- strontium-doped wurtzite ZnO (4.17% of cation sites), stress-free, Zn46Sr2O48 SQS supercell, one configuration: LDA (remark: not checked against measurements) electromechanical coupling kt² 8.4 %
- gaseous CoBr3, name: cobalt tribromide: binary-encounter-Bethe (BEB) theory on Hartree-Fock orbitals with an ωB97M-V threshold (remark: not checked against measurements; Hartree-Fock's electronic state may differ from DFT's) total electron-impact ionization cross section at 12 eV 0.173 Å², total electron-impact ionization cross section at 15 eV 2.23 Å², total electron-impact ionization cross section at 20 eV 5.85 Å², total electron-impact ionization cross section at 30 eV 10.1 Å², total electron-impact ionization cross section at 50 eV 13.2 Å², total electron-impact ionization cross section at 70 eV 13.6 Å²